{"compound": "α-quartz silicon dioxide", "system": "vacancy on the silicon sublattice (V_Si), charge -1, spin 1/2, about C1 symmetry, nucleus: O with 1 Si at 1.64 Å, with the most spin", "method": "DD-PBE0 on HSE06 geometries", "remark": "this charge is never the stable one", "isotropic hyperfine interaction with the oxygen-17 nucleus [MHz]": -49.4, "anisotropic part b of the ¹⁷O hyperfine interaction (A∥ = a_iso + 2b) [MHz]": -137, "quadrupolar coupling constant χ of oxygen-17 [MHz]": -15.6, "Voronoi spin population of the atom [electrons]": 0.936}